Simulation summary

* La3PtSi2 (Pnma): PBEsol crystal density 7.29 g/cm^3, ΔE vs. competing phases 33 meV/atom, Fermi-level density of states 0.81 per eV per atom
* ReTeSe (F-43m, No. 216): r²SCAN+rVV10 crystal density 9.74 g/cm^3, ΔE vs. competing phases 14 meV/atom, crystal binding energy relative to isolated atoms 4.71 eV atom⁻¹
* SrCdSb2 (P4/nmm, No. 129): r2SCAN crystal density 6.14 g/cm^3, ΔE vs. competing phases 20 meV/atom, crystal binding energy relative to isolated atoms 2.68 eV atom⁻¹, Fermi-level density of states 0.18 per eV per atom
* Sr3Pt3Zn (Cmcm, No. 63): r²SCAN+rVV10 crystal density 8.99 g/cm^3, ΔE vs. competing phases 2 meV/atom, crystal binding energy relative to isolated atoms 4.49 eV atom⁻¹, Fermi-level density of states 0.39 per eV per atom